Crystal & Case & Method & Remark & Ionisation energy [eV] \\
\hline
ZrPtS2Se2 & sheet, +3% uniaxial strain in its plane, at right angles to a shortest lattice vector, other dimensions held & HSE06@PBE & doubtful & 5.90 \\
WSTe & sheet, +1% biaxial strain in its plane & GGA-PBEsol & doubtful & 4.28 \\
BiCl3 & sheet & SCAN & - & 8.16 \\
Sb2S3 & two-dimensional crystal, biaxial strain ε_∥ = +0.75% & GGA-PBEsol & - & 5.40 \\